Calculated properties

Task: estimate the r2SCAN result for an O atom (bonded to 4 In at 2.09 to 2.32 Å) in InGaZnO4 in the amorphous phase (non-defective cell, melt-quench realization 8) (remark: such values missed their lab check; a learned potential made the glass).
Answer: electric quadrupole coupling constant C_Q of the O-17 nucleus -2.00 MHz and ηQ 0.67